First-principles data

Task: estimate the SevenNet-0+D3(BJ) (machine-learned potential) result for Hg3PbSe4 (space group #31).
Answer: formation energy -0.2 eV per atom

Q: What does r²SCAN give for the (10-10) surface of Sc8Te (space group P-62m) (21.7 Å film)?
A: The surface energy is 1.4 J/m².

Task: estimate the HSE06 result for a (100)-oriented surface of CuRbO2 (space group #63) (7.3 Å film).
Answer: mean distance to the nearest neighbour 2.034 Å, distance between the film's outermost nuclei 4.770 Å and shortest distance between two atoms 1.809 Å

Task: estimate the PBEsol result for Al2CuAsSe2 (space group #22) (remark: doubtful: it relaxed to a cell whose proportions differ from the given one's by over 8%).
Answer: hole mass (harmonic mean over directions) 0.304 m_e, shear modulus (Hill average) 31.25 GPa, Young's modulus (Hill average) 82.00 GPa, elastic constant C11 125.0 GPa, elastic constant C12 35.91 GPa and elastic constant C13 58.36 GPa

Q: What does r²SCAN give for LaPdAs (space group P63/mmc)?
A: The lattice constant a is 4.405 Å and the lattice constant c is 8.009 Å.

Q: What does PBEsol give for the (10-10) surface of Sc2TiZn6 (space group P6/mmm) (6.4 Å film)?
A: The work function is 4.3 eV.

Task: estimate the r²SCAN result for the (010) surface of Cs2Li3I5 (space group C2/m) (4.7 Å film).
Answer: electron affinity 1.5 eV

Q: What does r²SCAN give for a (100)-oriented surface of Pt3Fe (space group #139) (3.9 Å film)?
A: The mean distance to the nearest neighbour is 2.573 Å, the distance between the film's outermost nuclei is 1.866 Å and the shortest distance between two atoms is 2.565 Å.

Q: What does HSE06 give for substitutional aluminum on the boron site in Pt6Sr2BSb (space group #166) (1 in 4)?
A: The density of states within about 0.4 eV of the Fermi level is 0.321 states/eV per atom.

Task: estimate the r²SCAN result for a neutral selenium monovacancy (site 1 of 2) in CrRbSe2 (space group #160) (28-atom cell, from the pure elements).
Answer: formation energy 3.0 eV

Q: What does r²SCAN give for substitutional arsenic on the selenium site (4-fold site) in Y2CaSe4 (space group #10) (1 in 16)?
A: The net spin moment of the cell is 1 μB and the largest spin moment on one atom is 0.508 μB.

Q: What does r²SCAN give for a neutral palladium monovacancy (site 5 of 5) in ZnPd14Sc (space group #123) (32-atom cell)?
A: The mean outward shift of the defect site's first shell of neighbours is -0.047 Å and the largest shift of a host atom is 0.091 Å.